Task: estimate the ωB97M-V//PBE0-D3(BJ) result for the gas-phase reaction Hdmpd → dmpd + H (Hdmpd: 2,4-dimethyl-1,3-pentadiene, dmpd: 2,4-dimethylpentadienyl) (remark: not checked against measurements).
Answer: reaction enthalpy at 298 K 350.8 kJ/mol

Task: estimate the PBE0-D3(BJ)//ωB97X-D3(BJ) result for the gas-phase protolysis SiHCl3 + HCOOH → SiHCl2OCHO + HCl.
Answer: reaction enthalpy at 298 K 10.2 kJ/mol